Within optB88-vdW, a (100)-oriented AlCaPt₂Si surface (P4/nmm) (16.5 Å thick) is found to have a near-Fermi-level density of states (DOS, window half-width ≈ 0.2 eV) of 0.515 states/eV per atom.
A neutral Ga vacancy (next to 2 Ga) in Ca3Ga3Si (P-1) (28-atom cell) was studied in HLE17, where its near-Fermi-level density of states (DOS, window half-width ≈ 0.4 eV) equals 0.538 states/eV per atom.
Within AK13, a Mg_Ni center in CoNiO₆Y₂ (R3̄) (1 out of 4) is found to have a net spin magnetization integrated over the cell of 10 μ_B and a maximum spin magnetic moment on a single atom of 1.491 μ_B.
Ge₂TaZr₂ (P4/mbm) was studied in SevenNet-0 (machine-learned potential), where its atomic volume equals 18.6 Å³/atom.
Within HSE, a (101̄0)-oriented Ca₂IrMg₃ surface (P6₃/mmc) (10.2 Å thick) is found to have an E_vac − EF of 2.91 eV.
Within N12, AuPO4 (C2/c) (remark: doubtful: it relaxed to a cell whose proportions differ from the given one's by over 8%) is found to have a theoretical electronic band gap of 1.80 eV.
In2AlGa3N2As4 (P1) was studied in PET-OMat-S (machine-learned potential), where its GH equals 38.43 GPa, its E_VRH equals 97.97 GPa, its frequency of the highest optical mode at Γ in the computed cell equals 647.3 cm⁻¹, its alloy formation enthalpy from the Cm parent compounds InAl₂NAs₂ and InGa₂NAs₂ equals 5.811 meV per atom, its Poisson's ratio (Voigt–Reuss–Hill average) equals 0.275 and its empirical-model Hv equals 5.803 GPa.
a (112̄0)-oriented Ir₃Zn surface (P6̄m2) (4.1 Å thick) was studied in r²SCAN (remark: doubtful: it includes the strain energy of another functional's geometry), where its specific surface energy equals 2.59 J m⁻².
As substituting for Cu in delafossite ScCuO2 (R-3m) (1 in 7) was studied in GGA-PBEsol, where its net spin magnetization integrated over the cell equals 2 μ_B.
Suzuki-type Cl₈FeLi₆ was studied in SCAN+rVV10, where its degree of spin polarisation around EF equals -100 % and its maximum spin magnetic moment on a single atom equals 3.600 μ_B.
The (001) surface of Mg5In6Ga (Immm) (20.2 Å film) was studied in GGA-PBEsol, where its specific surface energy equals 0.66 J m⁻².
Within HSE, a Zn_Ga center in AlGaIn₂Sb₄ (P4̄m2) (1 out of 4) (remark: doubtful: it includes the strain energy of another functional's geometry) is found to have a ΔE_sub of 0.66 eV.